Simulation summary

| crystal | system | functional | remark | result |
|---|---|---|---|---|
| amorphous 10:1:1 indium-gallium-zinc oxide | O atom (bonded to 4 In; 3.84 Å from the defect) at an O vacancy (charge +2; the missing O was bonded to 2 In and 1 Zn; nearest metals In at 2.1 Å, Zn at 2.2 Å, In at 2.6 Å, In at 3.3 Å and In at 3.4 Å) | HSE06 on r²SCAN geometries | such values missed their lab check; a learned potential made the glass | nuclear quadrupole coupling constant C_Q of ¹⁷O 2.22 MHz |
| Mn at the (10-12)[1-210] symmetric tilt grain boundary in hcp Ru | one solute atom per 0.69 nm² | DFT (PBEsol) | the same calculation in r2SCAN missed its lab check | E<sub>seg</sub> at the most favorable segregation site, relative to a substitutional site in bulk Ru (negative if bound) -0.53 eV |